Compound	Case	Method	Remark	Result
S-substituted monoclinic ZrO2(-111) (1.5 O/nm² replaced, initially bare surface)	1.33 nm² cell	HSE06//r2SCAN+rVV10	-	highest occupied level of the slab's upper half (relative to vacuum) -7.73 eV; lowest unoccupied level of the slab's upper half (relative to vacuum) -2.90 eV
acetylacetone (enol) adsorbed on a free sheet of graphene	coverage 0.77 per nm², intact	r2SCAN+rVV10	-	adsorption energy (negative if bound) -0.56 eV
Mo((CH3)3CNH2)(NH)* → Mo(NH)* + (CH3)3CNH2* on the Mo/N-terminated β-Mo2N(001) surface	-	r2SCAN+rVV10//rev-vdW-DF2	the same calculation in rev-vdW-DF2 missed its lab check; no saddle, and the path may rise further	energy of the proposed path's top above the adsorbed reactant 0.38 eV
adsorbed AlH3 on Ru(0001)	-	r2SCAN+rVV10//rev-vdW-DF2	the same calculation in rev-vdW-DF2 missed its lab check on binding energies	harmonic free energy of adsorption at 10 Pa (200 °C) -2.96 eV; harmonic free energy of adsorption at 10 Pa (300 °C) -2.72 eV; harmonic free energy of adsorption at 10 Pa (400 °C) -2.48 eV
amorphous Si3N4 with surface densities of 4.3 NH2 and 4.3 NH per nm²	(cyclopentadienyl)tris(dimethylamido)hafnium adsorbed on a full inhibitor layer of butyltrihydroxysilane (bound by Si(nBu)(OH)3 + NH2* → SiC4H11O3* + NH3; 3.4 per nm²), less one molecule per cell,, 1.16 nm² cell	HSE06-D3(BJ)//r2SCAN+rVV10	not checked against measurements; one patch of a glass that a learned potential made; the reference layer relaxed to a lower form; the slab has a lower form	molecular adsorption energy (negative if bound) -1.16 eV
Zn and Nb co-doped wurtzite GaN (25% and 12.5% of cation sites, respectively)	stress-free, one quasi-random Ga30Zn12Nb6N48 cell	HSE06	not checked against measurements	longitudinal sound speed along c at open circuit 7.12 km/s
cleavage of the Ga–O bond by HCl in water for the Ga(OH)F(H2O)-OGa(OH)2(H2O) cluster model of Ga2O3	3 further explicit waters, etchant at 1 mol/L, its parts already together, a path on which the metal first binds the new group	PBE0-D3(BJ)/SMD//B3LYP-D4	this method missed its lab check; the change with temperature is unreliable; the metal has fewer neighbors than in many solids, so may react far more easily than its film; the metal may hold too few waters; ωB97M-V's barriers on metals are below measured ones; forms with a further bridge, which can be much lower, were left out	log10 of the Eyring rate per bond in s⁻¹ (80 °C, 1 mol/L of preassociated etchant) 6.2
reaction N(CH3)2* + NH3* → HN(CH3)2* + NH2* on N-terminated ε-TaN(10-11)	-	optB88-vdW//rev-vdW-DF2	not checked against measurements	reaction energy (each species adsorbed separately) -0.35 eV
clean Si(100)-p(2×2) with buckled dimers	N atom (in C8H24N4Ta; bonded to 2 C and Ta, and to Si of the surface) of reacted Ta(NMe2)5 (split into C6H18N3Ta (on Si) and 2 × C2H6N (on Si)), coverage 0.85 per nm²	r2SCAN on r2SCAN+rVV10 geometries	other products may be lower	Bader charge of N (ground state) -1.49 e; Bader charge of N (with the core hole, counting its charge) -1.31 e; adsorbate's gain of Bader electrons with the core hole (which overstates the charge transfer) 0.22
single Sn atom on unsupported monolayer hexagonal BN with a one-ring, six-atom pore	where it lands	r2SCAN+rVV10	this method missed its lab check	distance from the sheet's mid-plane 0.25 Å
rutile TiO2/GeO2 (001) superlattice	2 and 1 cation planes in turn, stress-free, space group P21/c, the ideal rutile cell's axes a ≤ b	PBEsol on r2SCAN+rVV10 geometries	not checked against measurements	mean Born effective charge of O along a -2.77 e; mean Born effective charge of O along b -2.77 e; mean Born effective charge of O along c -3.22 e
adsorbate-free Pt(111)	C atom (in C8H10O2Ru; bonded to 3 H and C; one of 2 alike) of the adsorbed product of the step Ru(dmbd)(CO)3 → Ru(dmbd)(CO)2* + CO* (dmbd = 2,3-dimethylbutadiene), coverage 0.94 per nm²	PBEsol ΔSCF on r2SCAN+rVV10 geometries	not checked against measurements; the program warned about the relaxation's electronic state; the product may have lower forms	core-level C 1s binding-energy shift (relative to C bonded to 3 H and C in gaseous Ru(dmbd)(CO)3, after adding the adsorbate-free surface's work function) -1.03 eV
F on O's site in amorphous In-Ga-Zn oxide (In:Ga:Zn = 2:1:2)	at an O site originally bonded to Ga at 1.82 Å, In at 2.17 Å, In at 2.27 Å, In at 2.31 Å	DD-PBE0	a learned potential made the glass; not checked against measurements; one site in one model	reaction energy of filling the O vacancy (negative if favourable) (from ½F2, charge 0 when empty and +1 when filled, Fermi level at the conduction band minimum) -4.00 eV; reaction energy of filling the O vacancy (negative if favourable) (from ½F2, charge +2 when empty and +1 when filled, Fermi level at the conduction band minimum) -4.71 eV
phosphosilicate glass with one P to eight Si (modelled as Si32P4O74)	reaction Si-O + HCl → Si-Cl + H-O of one molecule with one Si-O bond, at one 1.63 Å bond picked for a low transition state, with the attacked Si bonded to 4 O, and the leaving O to 2 Si at an angle of 127° to the bond	rev-vdW-DF2 on r2SCAN+rVV10 geometries	the same calculation in r2SCAN+rVV10 missed its lab check on reaction energies; the glass is a bond-switching model	reaction energy (from the free gas and the empty glass, negative if favourable) 0.31 eV
the gas-phase protolysis CuCl + H2O2 → Cu(OOH) + HCl	-	ωB97X-D3(BJ)	-	reaction entropy at 298 K and 1 bar 6.5 J/(mol K); zero-point contribution to the reaction enthalpy -12.4 kJ/mol
one V atom on a substrate-free 1T-HfS2 single layer with an isolated S vacancy in the upper atomic plane of S	-	rev-vdW-DF2 on r2SCAN+rVV10 geometries	the same calculation in r2SCAN+rVV10 missed its lab check	binding energy (at its deepest site, against the free atom, positive if bound) 4.27 eV; energy relative to the free atom (at the transition state for passing through) -1.63 eV; energy relative to an adatom on the pristine sheet (at its deepest site) -0.41 eV; energy relative to an adatom on the pristine sheet (at the transition state for passing through) 2.23 eV